Computed values

PBEsol+D3 gives CdHgSSe in No. 119 (remark: doubtful: it includes the strain energy of another functional's geometry) an E_f of -0.40 eV per atom.
WC predicts that Fe7InN2 in P4/mmm has an E_f of -0.13 eV per atom.